First-principles data

Compound  Symmetry  Functional  Remark  Energy of formation [eV/atom]
TlHIBr  No. 46  DFT-r2SCAN  -  -0.61
Ga4NP3  No. 160  DFT-PBEsol  -  -0.27
LaLuInF7  Amm2  DFT-PBEsol  -  -3.52
In3Na2Cl5  No. 12  DFT (LDA)  doubtful: it includes the strain energy of another functional's geometry  -1.26
AlInGaBSb4  Pm  rev-vdW-DF2  doubtful: it includes the strain energy of another functional's geometry  0.12
PbZn3TeSSe2  Cm  PBEsol+D3(BJ)  -  -0.44
Zn2In2MgSr  No. 164  DFT-HSE06  -  -0.25
defect chalcopyrite In2ZnSe4  -  DFT-r2SCAN  -  -0.76